We ran HSE06 with spin–orbit coupling on mobile electrons in AlNb3P6O24 (R3, No. 146) (remark: The electrons are so heavy that they may hop rather than move in bands, which the calculation assumes) and found that its thermoelectric power at room temperature and a carrier density of 1e+18 cm⁻³ is -713 μV/K, its thermoelectric power at room temperature and a carrier density of 1e+19 cm⁻³ is -515 μV/K, its thermoelectric power at room temperature and a carrier density of 1e+20 cm⁻³ is -317 μV/K and its thermoelectric power at room temperature and a carrier density of 1e+21 cm⁻³ is -121 μV/K. When p-type transport in AlPO4 (P21, No. 4) is calculated with HSE06 with spin–orbit coupling, the maximum power factor divided by relaxation time at room temperature is 13 ×10¹⁰ W/(m K² s), the maximum power factor divided by relaxation time at 600 K is 25 ×10¹⁰ W/(m K² s) and the maximum power factor divided by relaxation time at 900 K is 29 ×10¹⁰ W/(m K² s).